First-principles data

formula  space group  system  method  remark  result
aminated monoclinic HfO₂(001) (bridging NH₂: 3.8 nm⁻², bridging OH: 3.8 nm⁻²)  -  surface Hf atom (bonded to 5 O, and to O of the adsorbate; 1.2 Å below the adsorbate-free surface's top heavy atom) beside reacted O3 (split into HO2 (with H from the slab, on Hf) and H2NO (with NH2 from the slab, with no bond to the surface)), coverage 0.95 per nm²  HSE06 ΔSCF on r2SCAN+rVV10 geometries  its lab check passed, but had no case like this; the surface is metastable, as it has a lower form; other products may be lower; less sure for a transition metal in a compound  Hf 4f7/2 relative binding energy (substrate line set to zero) -0.12 eV
Ruddlesden-Popper Ba4Ti3O10  -  (001) film at 0% biaxial strain, space group Fmm2, the ideal Ruddlesden-Popper cell's axes a ≤ b  DFT (LDA)  not checked against measurements; the cell is polar, so this may be a frozen ferroelectric's response  P_ionic from formal oxidation states 9.5 μC/cm2
amorphous Ga-Zn oxide (Ga:Zn = 1:2)  -  O atom (bonded to 3 Zn; 3.87 Å from the defect) at interstitial H (charge -1; as H on metal; nearest metals Zn at 1.6 Å, Zn at 1.7 Å, Zn at 2.0 Å, Zn at 2.7 Å and Zn at 3.4 Å)  HSE06 on r2SCAN geometries  such values missed their lab check; a learned potential made the glass; usually not the lowest form at this charge  nuclear quadrupole coupling constant C_Q of ¹⁷O 5.14 MHz
a-In-Ga-O (cation ratio In:Ga = 1:2)  -  O atom (bonded to 3 Ga; 3.66 Å from the defect) (the lower in coupling of 2 such) at interstitial H (charge -1; as a hydroxyl; nearest metals Ga at 2.4 Å, Ga at 2.4 Å, Ga at 2.5 Å, Ga at 2.7 Å and In at 2.9 Å)  DFT-r2SCAN  such values missed their lab check; a learned potential made the glass; metals trap two of the electrons, and in HSE06 such forms are almost never as stable as charge +1; includes a lasting rearrangement of the glass  nuclear quadrupole coupling constant C_Q of ¹⁷O 4.90 MHz; electric-field-gradient (EFG) asymmetry η 0.85
alpha-quartz SiO₂  P3₂21  Al(Si)-S(O) complex, charge +2, spin 1/2, about C1 symmetry, nucleus: S with 1 O at 1.58 Å and 1 Si at 2.35 Å, part of the defect and with the most spin  DFT-HSE06  -  net spin within the atom's Voronoi cell 0.727 electrons; s contribution to the site's PAW-sphere spin magnetisation 0.018 electrons; p-orbital spin population in the atom's PAW sphere 0.466 electrons; d-orbital spin population in the atom's PAW sphere 0.006 electrons
amorphous In-Ga oxide (In:Ga = 2:1)  -  O atom (bonded to 4 In; 3.49 Å from the defect) at interstitial H (charge +1; as a hydroxyl; nearest metals In at 2.6 Å, In at 2.6 Å, In at 2.8 Å, Ga at 2.8 Å and Ga at 3.0 Å)  HSE06 on r2SCAN geometries  such values missed their lab check; a learned potential made the glass; the sign means little, as η is near 1  nuclear quadrupole coupling constant C_Q of ¹⁷O -2.06 MHz
H/Si(001)-(2×1) (fully covered apart from the reacting sites)  -  band of the rock of GeH2 bonded to two Ge (mixed with the motion of the slab's own bonds; rock of GeH3 bonded to Ge; one mode per cell) at the reacting site after the step Ge2H6(g) → Ge2H5* + H* (at the two atoms of one dimer (bare Si and bare Ge)), 2.4 nm² cell  r2SCAN+rVV10  the product may have lower forms; less sure, as it couples to atoms that were held  relative contribution of the named vibration to the band 63 %
Ga1 Sb1  -  Er(Ga), neutral, Er relaxed off the site, like an interstitial beside a vacancy, 1e20 defects/cm³  r2SCAN + T-matrix and Boltzmann transport  this method missed its lab check  LTC at 300 K with the defect modelled solely by its mass difference ΔM 23.3 W/m-K; κ_lat at 300 K with the defect modeled as a pure force-constant perturbation 11.8 W/m-K
amorphous In-Ga oxide (In:Ga = 1:1)  -  O atom (bonded to 1 In and 2 Ga; 2.50 Å from the defect) at interstitial H (charge -1; as a hydroxyl; nearest metals Ga at 2.3 Å, Ga at 2.5 Å, In at 2.6 Å, Ga at 2.6 Å and In at 2.9 Å)  LAK on r2SCAN geometries  such values missed their lab check; a learned potential made the glass; metals trap two of the electrons, and in HSE06 such forms are almost never as stable as charge +1; includes a lasting rearrangement of the glass  nuclear quadrupole coupling constant C_Q of ¹⁷O 4.61 MHz
gaseous Mo(BCl2NC(CH3)3)((CH3)3CN)Cl3  -  -  ωB97X-D3(BJ)  -  net dipole moment 4.03 D
Si3 Ti5  P6₃/mcm  Sbᵢ  DFT-r2SCAN  not checked against measurements; it pushes an atom of Si off its site  solution energy of Sb relative to bulk Sb 0.60 eV
Ni(CH₂CHCH₂)(a) → Ni(CH₂CHCH)(a) + H(a) on the Al-terminated (10-11) face of Ni₂Al₃  -  -  r2SCAN+rVV10//rev-vdW-DF2  the same calculation in rev-vdW-DF2 missed its lab check  forward barrier E_a,fwd, referenced to the adsorbed reactant 1.09 eV
reaction Rh(hfac)(CO)2(g) + 3/4 Al(CH3)3(g) → Rh(s) + 3/4 Al(hfac)(CH3)2(g) + 1/2 CF3CHO(g) + 1/2 C2H4(g) + 2 CO(g)  -  hfac: hexafluoroacetylacetonate  CCSD(T) with measured sublimation enthalpies  -  298 K reaction enthalpy -0.51 eV
isolated Ta adatom on strained Ru(0001) (in-plane ε_xx = ε_yy = −1.5%)  -  -  transition-state theory on r2SCAN+rVV10  not checked against measurements  hop frequency per pathway in the easiest direction at 25 °C 1500 s⁻¹; hop frequency per pathway in the easiest direction at 100 °C 100000 s⁻¹; hop frequency per pathway in the easiest direction at 250 °C 1.3e+07 s⁻¹; hop frequency per pathway in the easiest direction at 400 °C 1.9e+08 s⁻¹
h-BN  P6₃/mmc  Be(B)-Be(B) complex, at the measured lattice, charge -1, spin 1/2, about C2 symmetry, nucleus: N with 2 B at 1.41 Å and 1 Be at 1.56 Å, 2.59 Å from the atom with the most spin, mean of 2 alike  r2SCAN on HSE06 geometries  in a test radical the isotropic part was over 25% off the all-electron value  ¹⁴N isotropic hyperfine coupling constant 8.23 MHz; ¹⁴N dipolar HFCC A_dip (A∥ = A_iso + 2A_dip) 3.43 MHz
YF₃ surface with (010) orientation  -  reaction Y(OCH3)* + F* + CH3OH(g) → Y(OCH3)2* + HF(g) at a top Y atom (originally bonded to 8 F), 1.66 nm² cell  ωB97M-V//r2SCAN+rVV10  not checked against measurements  ligand uptake energy (negative = exothermic) 0.49 eV